Nb1 S3 Se3 Sn2 [P3m1, no. 156], As incorporated on the Se sublattice (As<sub>Se</sub>) (site 1 of 3), site fraction 1/12
functional: HSE06+D3(BJ)
density of states within about 0.4 eV of the Fermi level: 0.165 states/eV per atom

As1 In4 P2 Sb1 [Pm, no. 6], neutral antisite Sb on the In sublattice (Sb<sub>In</sub>) (site 7 of 8), supercell of 32 atoms
functional: AM05
net spin moment of the cell: 0.074 μB
largest spin moment on one atom: 0.013 μB

Al1 Au1 C2 Nb4 [P-6m2, no. 187], (11-20) face, 4.7 Å thick
functional: HSE
calculated band gap: 0.00 eV

As1 Ca1 Cu1 [I4<sub>1</sub>md, no. 109], (110) face, 4.3 Å thick
functional: HSEsol+SOC
calculated band gap: 0.57 eV

lanthanum fluorosulfide [P-6m2, no. 187], (11-20) face, 4.1 Å thick
functional: DFT-LDA
electron affinity: 5.57 eV

Hf1 Sb1 Te1 [C2/m, no. 12], neutral Sb vacancy (V<sub>Sb</sub>), supercell of 30 atoms
functional: r²SCAN
mean outward shift of the defect site's first shell of neighbours: -0.008 Å
largest shift of a host atom: 0.599 Å

Ti5Ru4Zn [P4/mmm], (101) surface, 9.0 Å film
functional: DFT-LDA
work function: 3.44 eV

C2 In1 Nb4 P1 [P-6m2, no. 187]
functional: HSE
calculated band gap: 0.00 eV

Ge1 Mn3 Nb2 [P6<sub>3</sub>/mmc, no. 194]
functional: PBEsol+DMFT
largest lasting moment of a d shell in the paramagnet: 1.293 μB
largest instantaneous moment of a d shell: 2.357 μB
mass enhancement of the quasiparticles: 2.615

Ag2 I6 Tc1 [R-3, no. 148]
functional: r²SCAN+rVV10
lattice constant a: 7.257 Å
lattice constant c: 18.72 Å
density: 6.275 g/cm³
mean distance to the nearest neighbour: 2.768 Å
mean spacing of the layers: 6.239 Å

Ag2 Ge1 S2 Te1 [Imm2, no. 44], (010) face, 11.9 Å thick
functional: vdW-DF2
remark: doubtful: it includes the strain energy of another functional's geometry
surface energy: 0.35 J/m2

C14 Laves phase ScTc<sub>2</sub> [P6<sub>3</sub>/mmc, no. 194], (10-10) face, 9.0 Å thick
functional: r²SCAN+SOC
density of states within about 0.2 eV of the Fermi level: 0.762 states/eV per atom

Al8C3N4 [R-3m], Si substituting for Al (next to 3 C), 12.5% Si
functional: DFT-LDA
density of states within about 0.4 eV of the Fermi level: 0.135 states/eV per atom

SrTa2O6 [P4/mmm], Hf substituting for Ta, 1 in 8
functional: HSE
remark: doubtful: the k-mesh, or the interpolation on it, may be too coarse
calculated widest gap near the Fermi level: 3.574 eV
experiment: undoped SrTa2O6 (orthorhombic, Pnma): band gap 4.4 eV

Be1 Cd4 Te5 [Imm2, no. 44]
functional: GGA-PBEsol
volume: 31.4 Å³/atom

Au2 Pd7 Ta3 [I4/mmm, no. 139]
functional: r²SCAN+rVV10+SOC
density of states within about 0.4 eV of the Fermi level: 0.454 states/eV per atom

Co5Pd4Ni3 [Cm], neutral Co-on-Pd antisite (next to 4 Co, 2 Ni and 6 Pd), 36-atom cell, from the pure elements
functional: r²SCAN
remark: doubtful: it includes the strain energy of another functional's geometry
formation energy: -0.24 eV

Be1 I4 Zn1 [C2, no. 5], Te incorporated on the I sublattice (Te<sub>I</sub>), site fraction 1/24
functional: rVV10
remark: doubtful: it relaxed to a cell whose proportions differ from the given one's by over 8%
substitution energy: 1.88 eV

Cl3 Cs1 K2 [Immm, no. 71], (010) face, 6.6 Å thick
functional: HSE
surface energy: 0.09 J/m2

tetragonal double perovskite Cs<sub>2</sub>AgAuCl<sub>6</sub>, I incorporated on the Cl sublattice (I<sub>Cl</sub>) (next to 1 Ag), site fraction 1/24
functional: r²SCAN0
remark: doubtful
calculated widest gap near the Fermi level: 2.178 eV

Pb3 S1 Se4 Sn2 [I4/mmm, no. 139], neutral Pb vacancy (V<sub>Pb</sub>) (next to 4 S and 2 Se), pure-element reservoirs, 30-atom supercell
functional: r²SCAN
remark: doubtful
formation energy: 1.75 eV

Ge4 Hf1 Ni2 Zr1 [P4mm, no. 99], Y incorporated on the Zr sublattice (Y<sub>Zr</sub>), site fraction 1/4
functional: HSE12
density of states within about 0.4 eV of the Fermi level: 0.348 states/eV per atom

B2 CoFe
functional: r²SCAN
remark: doubtful: two programs disagree under PBEsol
density of states within about 0.4 eV of the Fermi level: 0.460 states/eV per atom

K2NiF4-type Ca2SiO4 [I4/mmm], W substituting for Ca, 1 in 10
functional: r²SCAN
lattice constant a: 3.541 Å
lattice constant c: 11.78 Å
mean distance from the doped site to its 9 nearest neighbours: 2.510 Å
change in volume per atom: -0.259 %

Mg2CdZn5O8 [Pm]
functional: AM05
mean electron effective mass: 0.18 m_e

Al6 Cu6 Ti1 [C2/m, no. 12], neutral antisite Cu on the Al sublattice (Cu<sub>Al</sub>) (site 1 of 3), supercell of 26 atoms
functional: r²SCAN
density of states within about 0.4 eV of the Fermi level: 0.340 states/eV per atom

chalcopyrite copper gallium diselenide [I-42d, no. 122], vanadium incorporated on the Cu sublattice, site fraction 1/10
functional: GGA-PBEsol
net spin moment of the cell: 3.926 μB
largest spin moment on one atom: 2.535 μB

Cu2 Pt3 [P4/m, no. 83]
functional: GGA-PBEsol
volume: 13.7 Å³/atom

Nb2Co [I4/mcm], (101) surface, 7.7 Å film
functional: GGA-PBEsol
work function: 4.21 eV

Pd5InGe [P4/mmm]
functional: r²SCAN
lattice constant a: 4.022 Å
lattice constant c: 6.971 Å

Ca1 I6 Th1 [R-3, no. 148], neutral native Ca interstitial (Ca<sub>i</sub>), supercell of 32 atoms
functional: r²SCAN
net spin moment of the cell: 2 μB
largest spin moment on one atom: 0.293 μB

β-CsBiS<sub>2</sub>, (001) face, 10.8 Å thick
functional: r²SCAN
ionization energy: 4.55 eV